## LuNiAs in F-43m
HSE results
calculated Eg: 0.70 eV

## (NO2)BrF6 in P2/m
HSE results
calculated Eg: 3.77 eV